Crystal	Space group	Functional	ωp [eV]	vF,rms [×10⁵ m/s]	ρλ [×10⁻¹⁶ Ω m²]	Lowest Drude plasma frequency [eV]	Drude plasma energy (maximum over directions) [eV]	ρλ product along the best axis [×10⁻¹⁶ Ω m²]
monoclinic intermetallic Ca2MgPt2Ga3	Cm	DFT (r2SCAN)	4.22	5.76	17.1	3.06	4.95	12.1